Simulation summary

## CH$_{3}$C(N)NC(CH$_{2}$)CHO on Cu(111)
RPBE//rev-vdW-DF2 results
remark: the same calculation in rev-vdW-DF2 missed its lab check
formation energy (against CH4(g), H2O(g), NH3(g) and H2(g)): 10.22 eV

## CCHCHCC–ScSi(010) adsorption system (scandium/silicon surface termination, Miller indices in the c < a < b setting)
r2SCAN+rVV10//rev-vdW-DF2 results
remark: the same calculation in rev-vdW-DF2 missed its lab check
formation energy (against CH4(g) and H2(g)): 7.58 eV

## one added water molecule (whole or as two hydroxyls) in amorphous Ga-Zn oxide (Ga:Zn = 1:5), at a site beside a void where it rests at charge 0 as two hydroxyls, with O bonded to Zn at 2.02 Å, Zn at 2.03 Å, Zn at 2.22 Å, and O bonded to Zn at 1.99 Å, Zn at 2.03 Å, Zn at 2.08 Å, Fermi level at the conduction band minimum, against water vapour
DD-PBE0 results
remark: a learned potential made the glass; not checked against measurements, and a related check on crystals missed; without dispersion; one site in one model; includes a lasting rearrangement of the glass
formation energy (charge 0): -1.42 eV

## O vacancy near the interface of SiO$_{2}$ on the polar faces of GaN, 3.6 Å from the Ga-face GaN (0001) interface (interface 1) into the amorphous SiO$_{2}$, bonded to 2 Si, E$_{F}$ at the GaN VBM, O$_{2}$-molecule reservoir
HSE06 hybrid DFT results
remark: one site in one model; a nearby site is lower; a lower state of another sort isn't counted; not converged with the cell's size; not checked against measurements
formation energy (charge +2): 1.26 eV

## amorphous InGaZnO$_{4}$ (quenching rate = 270 K/ps) with one O atom replaced by N, where the host O had bonds of 1.82 Å to Ga and 2.14 and 2.32 Å to In, Fermi level at the bottom of the conduction band, with respect to 1/2 N$_{2}$ and 1/2 O$_{2}$
DD-PBE0 results
remark: a learned potential made the glass; not checked against measurements, and a related check on crystals missed; a single hole may be bound too weakly; one site in one model
formation energy (charge 0): 4.56 eV

## Ti(NH$_{3}$)Br$_{2}$ on N/Ti-terminated TiN(100)
optB88-vdW//rev-vdW-DF2 results
remark: the same calculation in rev-vdW-DF2 missed its lab check
formation energy (against Ti(s), HBr(g), NH3(g) and H2(g)): -5.01 eV

## F on O's site in amorphous In-Ga-Zn oxide (In:Ga:Zn = 4:1:1), at an O site originally bonded to In at 2.11 Å, In at 2.11 Å, In at 2.11 Å, Fermi level at the conduction band minimum, against ½F2 and ½O2
HSE06 (relaxed in HSE06) results
remark: a learned potential made the glass; not checked against measurements; one site in one model; may include the glass's own relaxation
formation energy (charge +1): -1.10 eV
formation energy (charge -1): 0.68 eV

## incoming C atom adsorbed on Ru(0001) with 3.9 O per nm² already on the surface, surface cell area 1.02 nm²
RPBE//rev-vdW-DF2 results
remark: the same calculation in rev-vdW-DF2 missed its lab check on clean surfaces
formation energy (against CH4(g) and H2(g)): 2.19 eV
change in adsorption energy from the clean surface (positive if weaker): 0.73 eV